CH2CHCC adsorbed on Al/Co-terminated CoAl(110)
functional: rev-vdW-DF2
remark: this method missed its lab check
ΔEf [CH₄(g)/H₂(g) reference]: 4.52 eV

missing O atom near the interface of amorphous HfO₂ with amorphous InGaZnO₄, 0.8 Å into the amorphous HfO2 from interface 1, at a site bonded to 1 Ga + 2 Hf + 1 Zn, Fermi level at the VBM of amorphous InGaZnO4, against O2 molecules
functional: DFT-HSE06
remark: one site in one model; a nearby site is lower; a lower state of another sort isn't counted; includes a wider rearrangement of the stack; not converged with the cell's size; a lower structure may be missing; not checked against measurements
formation energy, charge state +2: -3.81 eV

oxygen adatom on the (101̄5) surface of ruthenium
functional: optB88-vdW//rev-vdW-DF2
remark: the same calculation in rev-vdW-DF2 missed its lab check
ΔEf [H₂O(g)/H₂(g) reference]: -0.83 eV

fluorine interstitial (F_i) in amorphous In-Ga oxide with In:Ga = 1:2, at a site where it rests at charge -1 as a fluoride ion, with F bonded to Ga at 1.91 Å, Ga at 2.29 Å, Fermi level at the conduction band minimum, against ½F2
functional: HSE06 (relaxed in HSE06)
remark: a learned potential made the glass; not checked against measurements; one site in one model
formation energy of the defect in the -1 charge state: -3.28 eV